First-principles data

We ran rev-vdW-DF2 on a pseudomorphic Rh overlayer on clean TiN(100) (remark: the same calculation in r2SCAN+rVV10 missed its lab check on wetting) and found that its film growth energy per atom for ML 1 with unstrained bulk metal as the reference (negative sign = wetting) is 1.02 eV, its energy change per atom on transferring metal from its unstrained bulk to monolayer 2 is 0.34 eV, its energy change per atom on transferring metal from its unstrained bulk to monolayer 3 is 0.17 eV, its Δγ = (EML/sub − E_sub − N E_bulk)/A is 1.83 J/m2 and its energy released per atom on forming the first monolayer from free gas-phase atoms (positive if exothermic) is 5.09 eV.
We ran optB88-vdW//rev-vdW-DF2 on SiHCl₃* -> SiHCl₂* + Cl* on PtSi(011) with Si termination, in the b < a < c setting (remark: the same calculation in rev-vdW-DF2 missed its lab check; the saddle is mainly another motion than the bond's breaking) and found that its transition-state energy relative to the adsorbed reactant is 0.49 eV and its TS energy vs. gas-phase reactant is 0.00 eV.
When a Co-on-Al substitution (Co_Al) in ruthenium aluminide in Pm3̄m, no. 221 is calculated with RPBE (remark: not checked against measurements; it's magnetic in only some functionals), the relative formation energy of Co (most stable site = 0) under extreme Ru-rich conditions, at which a native defect forms at no energy cost is 0.00 eV, the relative formation energy of Co (most stable site = 0) under extreme Al-rich conditions, at which a native defect forms at no energy cost is 1.82 eV and the formation energy above that of the most favorable Co site, for chemical potentials at the middle of their allowed range is 0.78 eV.
When the reaction AlCpCl2* → AlCl2* + (Cp)* on Al-terminated θ-CuAl2(001) is calculated with harmonic transition-state theory on RPBE//rev-vdW-DF2, the log10 k_fwd (s⁻¹) at 200 °C is 5.2, the log10 k_fwd (s⁻¹) at 300 °C is 6.2, the log10 k_fwd (s⁻¹) at 400 °C is 6.9, the log10 of the reverse rate constant in s⁻¹ at 300 °C, per site at unit coverages is 5.8 and the log10 of the probability of reaction per surface impingement from the gas at 300 °C is -4.0.